Formula, Case, Method, Remark, (+1/-1) charge transition level above the VBM of amorphous ZrO2 [eV]
extra H atom at an interstitial site near the amorphous ZrO2/amorphous Al2O3 interface, "1.6 Å into the amorphous ZrO2 from interface 2, bonded to 1 O at charge +1, bonded to 2 Zr at charge -1", HISS, one site in one model; its depth differs with its charge; the same calculation in HSE06 missed its lab check, 4.12